Simulation summary

Formula, System, Theory, Remark, Result
bare W(110), "reaction WOCl4 → WOCl3* + Cl* at a full inhibitor layer of butanethiol (bound by BuSH → C4H9S* + ½ H2; 6.1 per nm²), 1.48 nm² cell, gas at 10 Pa", transition-state theory on r2SCAN+rVV10, "not checked against measurements; from a constrained structure, not a true saddle; the inhibitors move aside, over an unknown barrier; the top may be a constrained point on the way into the layer; the top of the way in, as none of the reaction's own was located; with estimated vibrations", "log10 kr (reverse reaction, kr in s⁻¹) at 400 °C -5.6; log10 γ (γ = reaction probability per collision) at 400 °C -20.4"
bare Cu(100), "reaction MoCl5 → MoCl4* + Cl* at a full inhibitor layer of (dimethylamino)trimethylsilane (bound by SiMe3(NMe2) → SiC5H14N* + ½ H2; 2.0 per nm²), 1.01 nm² cell, gas at 10 Pa", transition-state theory on rev-vdW-DF2//r2SCAN+rVV10, not checked against measurements; an unconfirmed saddle; with estimated vibrations, "log10 kr (reverse reaction, kr in s⁻¹) at 400 °C 8.3; log10 γ (γ = reaction probability per collision) at 400 °C -3.0"
Ru(0001) (clean surface), "reaction TiCl4 → TiCl4* (between the inhibitors) at a full inhibitor layer of bis(dimethylamino)dimethylsilane (bound by SiMe2(NMe2)2 → SiC6H17N2* + ½ H2; 1.9 per nm²), in-plane cell area 1.57 nm², pressure of the gas 10 Pa", transition-state theory on optB88-vdW//r2SCAN+rVV10, "not checked against measurements; from a constrained structure, not a true saddle; other bonds change too; the inhibitors move aside, over an unknown barrier; the top may be a constrained point on the way into the layer; with estimated vibrations", "log10 kr (reverse reaction, kr in s⁻¹) at 250 °C -0.9"
amorphous HfO2 with 6.7 OH per nm², "reaction SiH3Cl → SiH3* + Cl*, 1.19 nm² cell, gas at 10 Pa", transition-state theory on ωB97M-V//r2SCAN+rVV10, "r2SCAN+rVV10 missed its lab check on sticking probabilities; a lower path may exist; an adduct forms first, over the path's highest saddle; one patch of a glass that a learned potential made; other bonds change too", "log10 kr (reverse reaction, kr in s⁻¹) at 250 °C 3.1"